Calculated properties

Calculations on a V_Sb^× center (site 3 of 3) in trigonal Ga2B4As3Sb3 [P3m1] (36-atom cell, chemical potentials of the pure elements) with DFT-r2SCAN (remark: doubtful) yield a formation energy of 2.41 eV.
With DFT (LDA), we obtain for a Cu_Fe center in L12 Fe3Pt [Pm-3m] (site fraction 1/24) a density of states within about 0.4 eV of the Fermi level of 1.509 states/eV per atom, a spin polarisation near the Fermi level of -4.13 %, a net spin moment of the cell of 57.22 μB and a largest spin moment on one atom of 2.431 μB.
With DFT-HSE06, we obtain for a neutral Nb vacancy in Ta2NbC3 [P-3m1] (48-atom cell) a density of states within about 0.4 eV of the Fermi level of 0.252 states/eV per atom.
With PET-OMat-S (machine-learned potential), we obtain for monoclinic Sr2Ca2SiGe3N4 [Pm] a shear modulus (Hill average) of 40.07 GPa, a Young's modulus (Hill average) of 101.4 GPa, a highest zone-centre vibration of the computed cell of 834.1 cm⁻¹, a Poisson's ratio (Hill average) of 0.265, a longitudinal speed of sound in a polycrystal of 5.292 km/s and a transverse speed of sound in a polycrystal of 2.991 km/s.